First-principles data

At the rev-vdW-DF2 level, MoBr(ads) on Mo(111) shows a nearest-neighbour distance from adsorbate Mo to surface Mo of 2.46 Å, a shortest Br-Mo distance (adsorbate Br, surface Mo) of 2.64 Å and a length of the Mo–Br bond in the adsorbed state of 2.60 Å.